DFT results

- 3C-SiC (F-43m), I on C's site, charge +1, no free-carrier scattering, 1e20 defects/cm³: PBEsol (partly with r²SCAN force constants) + T-matrix and Boltzmann transport (remark: the same calculation in r2SCAN missed its lab check on dopants that give free carriers; the defect's scattering is probably a little low; may not be converged in the phonon mesh; from a small supercell, whose images affect the defect strongly) lattice thermal conductivity κL at room temperature including only the force-constant perturbation of the defect 242 W/(m K)
- c-indium oxide, Ir-on-In substitution (Ir(In)), In site of S6 symmetry, charge state +1, 1 unpaired electrons, carrier scattering excluded, 1×10^20 cm^-3 defects: r²SCAN + T-matrix and Boltzmann transport (remark: this method missed its lab check on dopants that give free carriers; leaves out scattering by the defect's spin or reorientation) κ_lat at room temperature with the defects modeled as pure mass disorder 12.5 W/(m K)
- ZnInGaO4 (R3m), V on Zn's site, ordered model, charge +1, 2 unpaired electrons, no free-carrier scattering, 1e20 defects/cm³, averaged over directions: r²SCAN + T-matrix and Boltzmann transport (remark: this method missed its lab check on dopants that give free carriers; the defect's scattering is probably a little low; leaves out scattering by the defect's spin or reorientation; the real, disordered material conducts heat much less well) lattice contribution to thermal conductivity at room temperature including boundary scattering with Lb = 20 nm 5.41 W/(m K), lattice contribution to thermal conductivity at room temperature including boundary scattering with Lb = 100 nm 9.65 W/(m K), lattice contribution to thermal conductivity at room temperature including boundary scattering with Lb = 1000 nm 16.3 W/(m K)